| compound | space group | system | functional | remark | result | lab value |
|---|---|---|---|---|---|---|
| In4SbBi3 | P4mm, no. 99 | - | GGA-PBE | - | average volume per atom 31 Å3/atom | - |
| ordered GaP0.75As0.25 | Amm2, no. 38 | - | PET-OMAD-S (machine-learned potential) | - | ΔH_f -0.4 eV/atom | - |
| InTe2 | P-3m1, no. 164 | +2% biaxial (001) strain at constant perpendicular cell length | r2SCAN meta-GGA | - | average DOS within approximately ±0.2 eV of the Fermi level 0.578 states/eV per atom | - |
| NaNbO2S | P4/mmm, no. 123 | 20 GPa | SCAN | - | electron effective mass 0.25 m_e | - |
| CoPt2RuSi4 | Pm, no. 6 | 6 GPa | SevenNet-l3i5 (machine-learned potential) | - | average volume per atom 14 Å3/atom | - |
| Hf3VSe8 | - | 2D sheet, biaxial in-plane strain ε = +1.6% | GGA-PBE | doubtful | work function Φ 5.3 eV | - |
| PbSn | P6_3/mmc, no. 194 | - | GGA-PBE | without LO-TO splitting | ω_max(Γ) 96 cm^-1 | - |
| ordered Ge0.25Si0.75O2 | C2/m, no. 12 | - | r2SCAN meta-GGA | - | electron effective mass 0.45 m_e | - |
| ordered SnS1.5Se0.5 | Pm, no. 6 | +3% biaxial (100) strain at constant perpendicular cell length | PBE+D3 | doubtful | electron effective mass 0.38 m_e | - |
| rhombohedral GeSb2Te4 | - | - | GGA-PBEsol | - | average volume per atom 30 Å3/atom | - |
| zinc-blende GaN | F-43m, no. 216 | +1.2% (001) biaxial strain | GW (G₀W₀@PBE) | - | calculated E_g 2.8 eV | unstrained GaN (zincblende, F-43m): band gap = 3.24 eV (300 K, direct) |
| TiTaAl6 | C2/m, no. 12 | - | GGA-PBE | doubtful: it includes the strain energy of another functional's geometry | ΔH_f -0.4 eV/atom | - |
| ordered ReSe1.5Te0.5 | P-3m1, no. 164 | - | PBE+D3(BJ) | - | C33 71.59 GPa; C44 24.18 GPa; ν_VRH 0.212 | - |
| InBSb2 | P3m1, no. 156 | - | GGA-PBEsol | - | calculated density 6.070 g/cc; mean distance to the closest neighbouring atom 2.425 Å; cell length a 4.041 Å; cell parameter along the c axis 7.140 Å; mean distance between the Sb site and its first-shell neighbors 2.388 Å | - |
| V3PdCu3In | P4mm | - | DFT-LDA | - | ΔH_f 0.0 eV/atom | - |
| GaP | - | with the lattice vectors of AlP | r2SCAN meta-GGA | - | mean distance to the closest neighbouring atom 2.370 Å; ⟨d⟩ from the Ga site to its 4 NNs 2.370 Å | - |